Simulation summary

SnGaFe6 in P4/mmm, no. 123 by DFT (PBEsol) → volume per atom 12 Å^3/atom
CrB-type AlHf in Cmcm, no. 63 by MS2 → volume per atom 19 Å^3/atom